Calculated properties

r²SCAN run on (121) TaPt₄ surface (No. 87) finished: surface energy = 1.81 J/m2
r²SCAN+rVV10 run on (101̄4) AgPbBr₃ surface (No. 161) finished: surface energy = 0.33 J/m2
r²SCAN run on PaSc3Ru3 (R3m), (0001) surface finished: surface energy = 1.66 J/m2
r²SCAN run on (401) YHf₅N₄ surface (No. 12) finished: surface energy = 2.00 J/m2
r²SCAN run on (100) half-Heusler MnPtSb surface finished: surface energy = 1.24 J/m2
r²SCAN run on (0001) Pb₄SnTeS₄ surface (No. 160) finished: surface energy = 0.23 J/m2
r²SCAN run on (110) chalcopyrite MgSnAs₂ surface finished: surface energy = 0.66 J/m2
RPBE run on (211) PrPd₃S₄ surface (No. 223) finished: surface energy = 0.50 J/m2